DFT results

| Compound | Space group | Case | Functional | Remark | Energy difference ΔE with respect to the unstrained lattice [meV atom⁻¹] | Tension-positive uniaxial stress [GPa] |
|---|---|---|---|---|---|---|
| TeSe2 | C2 | -1% uniaxial strain along [010] | rVV10 | doubtful: it relaxed to a cell whose proportions differ from the given one's by over 8% | 0.234 | -0.232 |